At the G0W0@ωB97X-D3(BJ)//ωB97X-D3(BJ) level, gaseous ZrCp (name: (cyclopentadienyl)zirconium) (remark: not checked against measurements; a ground state's spin is unsure) shows a binding energy of occupied level 7 (counted from the highest, with levels of like energy grouped) of 13.7 eV, a binding energy of occupied level 8 (counted from the highest, with levels of like energy grouped) of 17.4 eV, a binding energy of occupied level 9 (counted from the highest, with levels of like energy grouped) of 17.9 eV, a binding energy of occupied level 10 (counted from the highest, with levels of like energy grouped) of 22.3 eV, a binding energy of occupied level 11 (counted from the highest, with levels of like energy grouped) of 26.6 eV and a binding energy of occupied level 12 (counted from the highest, with levels of like energy grouped) of 33.8 eV.